Computed values

rev-vdW-DF2 gives the reaction Si(CH3)3(OCH(CH2N(CH3)2)(CH3))* → Si(CH3)2(OCH(CH2N(CH3)2)(CH3))* + CH3* on Ni(111) a Si–C distance in the transition state, breaking bond of 2.07 Å, an imaginary frequency of the transition state (magnitude, rigid slab) of 181 cm⁻¹, a Q_ads^TS (Bader, net) of 0.04 e and a zero-point energy correction to the forward activation energy of -0.05 eV.